First-principles data

r²SCAN run on BaCu₂S₃SeSi (P1) (remark: without LO-TO splitting) finished: highest Γ-point phonon frequency = 512 cm-1
SevenNet-l3i5+D3(BJ) (machine-learned potential) run on AsAuS₂ (Pm) (remark: doubtful: it relaxed to a cell whose proportions differ from the given one's by over 8%; without LO-TO splitting) finished: highest Γ-point phonon frequency = 406 cm-1
BEEF-vdW run on α-CTa₂ (P3̄m1) (remark: without LO-TO splitting) finished: highest Γ-point phonon frequency = 644 cm-1
r²SCAN run on In6NP4As (P3m1), at 0.5 GPa (remark: without LO-TO splitting) finished: highest Γ-point phonon frequency = 505 cm-1
GGA-PBEsol run on AuRhSn₂ (P3̄m1) (remark: without LO-TO splitting) finished: highest Γ-point phonon frequency = 211 cm-1
GGA-PBEsol run on LaPt₄Zn₂ (I4/mmm) (remark: without LO-TO splitting) finished: highest Γ-point phonon frequency = 208 cm-1
GGA-PBEsol run on Cr₂Pt₃ (I4/mmm), fixed V₂Pt₃ cell (remark: without LO-TO splitting) finished: highest Γ-point phonon frequency = 282 cm-1
PET-OMAD-S (machine-learned potential) run on AuPdZn (I4mm) (remark: without LO-TO splitting) finished: highest Γ-point phonon frequency = 201 cm-1
HSE run on CoIrNb (P6₃/mmc), P = 4 GPa (remark: without LO-TO splitting) finished: highest Γ-point phonon frequency = 251 cm-1
GGA-PBEsol run on CV2 (P-3m1) (remark: without LO-TO splitting) finished: highest Γ-point phonon frequency = 703 cm-1
r²SCAN run on Na2CaGeCl6 (R3), -0.75% biaxial strain in the (0001) plane (remark: without LO-TO splitting) finished: highest Γ-point phonon frequency = 242 cm-1
GGA-PBEsol run on CdHg₂Te₅Zn₂ (R3m) (remark: without LO-TO splitting) finished: highest Γ-point phonon frequency = 182 cm-1
MACE-MPA-0 (machine-learned potential) run on cubic antiperovskite AlCLa₃, fixed La₃AlO cell (remark: without LO-TO splitting) finished: highest Γ-point phonon frequency = 174 cm-1
r²SCAN run on AlBa₂Co (R3m), fixed Ba₂CoGa cell (remark: without LO-TO splitting) finished: highest Γ-point phonon frequency = 275 cm-1
GGA-PBEsol run on Ag₂CdSiTe₄ (I4̄2m) (remark: without LO-TO splitting) finished: highest Γ-point phonon frequency = 343 cm-1
GGA-PBEsol run on NW₂ (P6₃/mmc), (101̄0) biaxial strain, ε∥ = +4.5%, ε⊥ = 0 (remark: without LO-TO splitting) finished: highest Γ-point phonon frequency = 463 cm-1
GGA-PBEsol run on AlAs₂Ga₂P (P3m1) (remark: without LO-TO splitting) finished: highest Γ-point phonon frequency = 411 cm-1
r²SCAN run on Al₂SeSn (I4̄2d) (remark: without LO-TO splitting) finished: highest Γ-point phonon frequency = 347 cm-1
PET-OMat-S (machine-learned potential) run on Cd₆S₃Se₂Te (P31m) (remark: without LO-TO splitting) finished: highest Γ-point phonon frequency = 246 cm-1
rev-vdW-DF2 run on B11 AuTi, [001] axis strained uniaxially by +2.4% (remark: without LO-TO splitting) finished: highest Γ-point phonon frequency = 281 cm-1
PET-OMat-S (machine-learned potential) run on Mo₂N₂TiZr (Pm) (remark: without LO-TO splitting) finished: highest Γ-point phonon frequency = 570 cm-1
GGA-PBEsol run on AsLiOSr₂ (P4/mmm) (remark: without LO-TO splitting) finished: highest Γ-point phonon frequency = 327 cm-1
r²SCAN run on Mg7S2Se3Te2 (R3m), +2% biaxial strain in the (0001) plane (remark: without LO-TO splitting) finished: highest Γ-point phonon frequency = 384 cm-1
r²SCAN+D3(BJ) run on Hf₂PtS₆ (P3̄m1) (remark: without LO-TO splitting) finished: highest Γ-point phonon frequency = 341 cm-1